First-principles data

1. InGaZnO4 (amorphous, low density, 5.24 g/cm³), Ga atom (bonded to 4 O at 1.82 to 1.88 Å) (the lower in coupling of 2 such), defect-free, melt-quenched sample 3: r2SCAN with semicore states (remark: such values missed their lab check; a learned potential made the glass) ⁷¹Ga C_Q 15.3 MHz
2. amorphous Ga2O3, Ga atom (bonded to 4 O; 3.76 Å from the defect) at an O vacancy holding one H (charge +1; as H on metal; the missing O was bonded to 3 Ga; nearest metals Ga at 1.7 Å, Ga at 1.8 Å, Ga at 2.4 Å, Ga at 3.0 Å and Ga at 3.1 Å): DFT-r2SCAN (remark: such values missed their lab check; a learned potential made the glass; includes a lasting rearrangement of the glass) ⁷¹Ga C_Q 18.5 MHz, η (EFG) 0.37
3. amorphous In-Ga-Zn oxide (In:Ga:Zn = 1:3:2), Ga atom (bonded to 4 O at 1.81 to 1.93 Å), defect-free, quenched sample 3: LAK on r2SCAN geometries (remark: such values missed their lab check; a learned potential made the glass) ⁷¹Ga C_Q 20.6 MHz
4. non-crystalline Ga-Zn oxide of metal composition Ga:Zn = 5:1, Ga atom (bonded to 5 O; 3.35 Å from the defect) at an O vacancy (charge 0; the missing O was bonded to 3 Ga; nearest metals Ga at 1.4 Å, Ga at 1.5 Å, Ga at 2.1 Å, Ga at 3.2 Å and Ga at 3.3 Å): LAK on r2SCAN geometries (remark: such values missed their lab check; a learned potential made the glass) ⁷¹Ga C_Q 16.8 MHz